Calculated properties

A surface Ga atom (bonded to 4 O, and to O of the adsorbate; 2.3 Å below the adsorbate-free surface's top heavy atom) beside the adsorbed product of the step O-GaEt2* + H2O → O-GaEt(OH)* + C2H6 (earlier: GaEt3 binds at O-H and loses Et as C2H6) on a-InGaZnO4 (6.9 OH/nm²) (at a coverage of 0.86/nm²) was studied in r²SCAN+rVV10 (remark: one small patch, and a learned potential made the glass; the surface is metastable, as it has a lower form; the product may have lower forms), where its shortest Ga–O bond length equals 1.89 Å, its max. Ga-O bond distance equals 2.02 Å and its Ga–O bond length to the adsorbate equals 2.02 Å.